hafnium zirconium tin sulfide HfZrSnS$_6$ [Cm] by rVV10 -> bulk modulus B 36 GPa